{"compound": "RuSi", "space_group": "#221", "system": "La in solid solution, rich limits from the elemental reference phases or the onset of spontaneous vacancy formation, neglecting secondary compound phases", "method": "r2SCAN", "remark": "this method missed its lab check; this route is in doubt", "equilibrium activation energy of diffusion by Ru vacancies, from its most stable site (Ru-rich) [eV]": 5.46, "equilibrium activation energy of diffusion by Ru vacancies, from its most stable site (Si-rich) [eV]": 4.65}
{"compound": "Ru2Al3", "space_group": "I4/mmm", "system": "dissolved Bi, rich limits set by the pure elements or spontaneous vacancies, ignoring other compounds", "method": "RPBE on r²SCAN geometries", "remark": "the same calculation in r2SCAN missed its lab check; this route is in doubt", "equilibrium activation energy of diffusion by Ru vacancies, from its most stable site (Ru-rich) [eV]": 7.35, "equilibrium activation energy of diffusion by Al vacancies, from its most stable site (Ru-rich) [eV]": 2.64, "equilibrium activation energy of diffusion by Ru vacancies, from its most stable site (Al-rich) [eV]": 3.23, "equilibrium activation energy of diffusion by Al vacancies, from its most stable site (Al-rich) [eV]": 4.13}
{"compound": "TiRu", "space_group": "#221", "system": "Ag in solid solution, rich limits from the elemental reference phases or the onset of spontaneous vacancy formation, neglecting secondary compound phases", "method": "optB86b-vdW on r²SCAN geometries", "remark": "the same calculation in r2SCAN missed its lab check; this route is in doubt", "equilibrium activation energy of diffusion by Ru vacancies, from its most stable site (Ru-rich) [eV]": 7.87, "equilibrium activation energy of diffusion by Ru vacancies, from its most stable site (Ti-rich) [eV]": 4.86}